DFT results

- zinc blende SiC, silicon-site beryllium, charge -2, no free-carrier scattering, 1e20 defects/cm³: PBEsol (partly with r2SCAN force constants) + T-matrix and Boltzmann transport (remark: the same calculation in r2SCAN missed its lab check on dopants that give free carriers; the defect's scattering is probably a little low; the change in the bonds probably reaches beyond the atoms calculated) lattice thermal conductivity at 300 K (with only the defect's force-constant change) 338 W/(m K)